Simulation summary

crystal  space group  system  method  volume per atom [Å^3/atom]
ordered Ga<sub>0.5</sub>Al<sub>0.5</sub>Bi  P3m1  -  PET-OMat-S (machine-learned potential)  34
ordered Hg<sub>0.5</sub>Zn<sub>0.5</sub>Se  P6<sub>3</sub>mc  -  Stillinger-Weber (force field)  25
InGa2AsSb2  P3m1  -  PBE+D3  30
ordered ZnTe0.25Se0.25S0.5  #115  2/2 superlattice  PBE  23